First-principles data

Compound & Space group & Case & Functional & Remark & Result \\
\hline
SiO2 & C2221 & Al on Si's site, in the growth that favours it most & r2SCAN with HSE06 band edges & further charges may be stable & defect formation energy at the valence band maximum (q = 0) 1.59 eV; defect formation energy at the valence band maximum (q = -1) 4.33 eV \\
BaYAgSe$_3$ & No. 63 & Zr-on-Y substitution, under the most favorable growth conditions for the defect & r2SCAN+rVV10 with HSE06 band edges & further charges may be stable & formation energy ΔE$_f$ with the Fermi level at the center of the bandgap 0.73 eV \\
YMg$_2$Ni$_9$ & No. 166 & (10-11) face, Ni termination above Mg & r²SCAN & - & work function 3.92 eV \\
Ni2W(CN)8 & I4/mcm & (101) surface, ending in C over C (out of CN), N (out of CN) and N & r²SCAN & - & work function 5.02 eV \\